Computed values

| Compound | Space group | Functional | Result |
|---|---|---|---|
| Ca2SnSbO6 | P2_1/m | r²SCAN | wavelength (dip in reflectance) 470 nm; reflectance (dip in reflectance) 6 % |
| LiPu4F10 | P-1 | r²SCAN+U | mean Bader basin volume (Li) 4.0 Å³; mean Bader basin volume (Pu) 20.9 Å³; mean Bader basin volume (F) 15.0 Å³ |
| CaZrIr | P4/nmm | r²SCAN | states at Fermi level with spin-orbit coupling 1.20 per eV per atom; cohesive energy with spin-orbit coupling 5.31 eV/atom |
| ordered Mg0.5Zn0.5Ni | I4/mmm | r²SCAN | unscreened plasma energy of free electrons 6.01 eV; least unscreened plasma energy over polarisations 5.07 eV; lowest plasmon 14.74 eV; plasmonic quality −ε1/ε2 at 633 nm 0.60; sunlight absorbed by an opaque piece 37 %; daylight through a 10 nm film 36 % |